Computed values

orthorhombic ordered PbS0.5Te0.5 (Pmm2), +3% biaxial strain in the (100) plane; DFT-r2SCAN; hole effective mass (harmonic mean over directions): 0.151 m₀; strain energy per atom: 11.63 meV atom⁻¹; mean in-plane stress (negative in compression): 1.866 GPa
Ga4Al2SbPAs4 (C2), +2% biaxial strain in the (001) plane; DFT (LDA); hole effective mass (harmonic mean over directions): 0.070 m₀
monoclinic ordered MoTe0.75S1.25 (Cm), -1% biaxial strain in the (100) plane; PBE+D3(BJ); hole effective mass (harmonic mean over directions): 2.540 m₀; strain energy per atom: 2.952 meV atom⁻¹; mean in-plane stress (negative in compression): -2.253 GPa
Cs2PbF6 (Fm-3m), at 0.5 GPa; DFT-PBE (remark: doubtful); hole effective mass (harmonic mean over directions): 8.968 m₀
monoclinic RuO4 (C2/c), -1.6% uniaxial strain along [001]; rev-vdW-DF2 (remark: doubtful); hole effective mass (harmonic mean over directions): 2.701 m₀
cubic K2SiF6 (Fm-3m); PBE+D3 (remark: doubtful); hole effective mass (harmonic mean over directions): 6.194 m₀
monoclinic ordered Ge0.25Si0.75O2 (P2/m), +2% biaxial strain in the (001) plane; GLLB-SC; hole effective mass (harmonic mean over directions): 1.660 m₀
rhombohedral AlScLu2O6 (R3); DFT-PBEsol; hole effective mass (harmonic mean over directions): 2.232 m₀; E − E(R-3 order, 73% unlike pairs): 34.58 meV atom⁻¹
monoclinic VInCd2O6 (C2/m); DFT-PBEsol (remark: doubtful); hole effective mass (harmonic mean over directions): 1.969 m₀
triclinic GeSnSi4N8 (P1), +2.4% uniaxial strain along [100], other dimensions held; DFT-PBEsol (remark: doubtful); hole effective mass (harmonic mean over directions): 1.329 m₀; strain energy per atom: 7.803 meV atom⁻¹
orthorhombic Zr2CaBaO6 (Cmmm); DFT-PBEsol; hole effective mass (harmonic mean over directions): 1.221 m₀
cubic KBH4 (F-43m), -1% uniaxial strain along [110]; DFT-PBE; hole effective mass (harmonic mean over directions): 1.652 m₀; strain energy per atom: 0.130 meV atom⁻¹; uniaxial tensile stress (negative in compression): -0.209 GPa
monoclinic Cs3BrI2 (C2/m), at 3 GPa; PBE+D3(BJ); hole effective mass (harmonic mean over directions): 0.923 m₀
tetragonal RbBr2I (P4/mmm); DFT (LDA) (remark: doubtful); hole effective mass (harmonic mean over directions): 0.144 m₀
rhombohedral ScYB2O6 (R-3), +2% biaxial strain in the (0001) plane; DFT-PBE; hole effective mass (harmonic mean over directions): 1.721 m₀; strain energy per atom: 7.594 meV atom⁻¹; mean in-plane stress (negative in compression): 5.619 GPa
monoclinic V2Cd2O7 (C2/m), -3.6% biaxial strain in the (001) plane, other dimensions held; DFT-PBE; hole effective mass (harmonic mean over directions): 1.761 m₀; strain energy per atom: 22.92 meV atom⁻¹; mean in-plane stress (negative in compression): -7.255 GPa
monoclinic ScInO3 (C2/m); rSCAN; hole effective mass (harmonic mean over directions): 2.729 m₀
trigonal HfSiC2 (P3m1), on the lattice of TiSiC2; DFT-PBEsol; hole effective mass (harmonic mean over directions): 0.565 m₀
trigonal ZnPbNCl (P3m1), +3% biaxial strain in the (0001) plane, other dimensions held; rev-vdW-DF2; hole effective mass (harmonic mean over directions): 1.313 m₀; strain energy per atom: 9.209 meV atom⁻¹; mean in-plane stress (negative in compression): 2.354 GPa
orthorhombic HfSi3O8 (Fmm2); DFT-PBE (remark: doubtful); hole effective mass (harmonic mean over directions): 1.876 m₀
orthorhombic AlGaB2N4 (Amm2); vdW-DF-cx; hole effective mass (harmonic mean over directions): 0.638 m₀
orthorhombic AlB2N3 (Fmm2); rev-vdW-DF2 (remark: doubtful); hole effective mass (harmonic mean over directions): 1.003 m₀
NaCuO (I4/mmm); PBEsol+U; hole effective mass (harmonic mean over directions): 2.495 m₀
orthorhombic CdPbSe2 (Pmn21); GLLB-SC; hole effective mass (harmonic mean over directions): 0.218 m₀
monoclinic TiGeSiO6 (P2); mBJ (remark: doubtful); hole effective mass (harmonic mean over directions): 3.284 m₀
Zn2SnO4 (Pbam), +1% biaxial strain in the (001) plane, other dimensions held; LAK (remark: doubtful); hole effective mass (harmonic mean over directions): 2.391 m₀
trigonal BiGe2SbSe5 (P3m1); DFT-r2SCAN; hole effective mass (harmonic mean over directions): 0.136 m₀
Sc3InN4 (Cmmm), -2.4% biaxial strain in the (001) plane; DFT-PBE; hole effective mass (harmonic mean over directions): 0.399 m₀; strain energy per atom: 19.21 meV atom⁻¹; mean in-plane stress (negative in compression): -10.95 GPa
trigonal LuLaO2S (P3m1); DFT-PBE (remark: doubtful); hole effective mass (harmonic mean over directions): 3.721 m₀
tetragonal Sc2YLuO6 (P4/mmm); DFT-PBEsol (remark: doubtful); hole effective mass (harmonic mean over directions): 0.867 m₀
orthorhombic ZnMgSi4O10 (Amm2); DFT-PBEsol; hole effective mass (harmonic mean over directions): 3.120 m₀
rhombohedral Ta2LiKO6 (R3); DFT-PBEsol (remark: doubtful); hole effective mass (harmonic mean over directions): 1.901 m₀